With LDA, we obtain for O9Pb3SnTi2 (No. 8) a formation enthalpy of -2.31 eV/atom. With PBEsol, we obtain for GeO6Ti2 (No. 5) a formation enthalpy of -2.53 eV/atom. With PBEsol, we obtain for AgFeO4Pd2 (No. 12) (remark: doubtful) a formation enthalpy of -0.59 eV/atom. With PBEsol, we obtain for Bi2RuLaO6 (R3) a formation enthalpy of -1.60 eV/atom.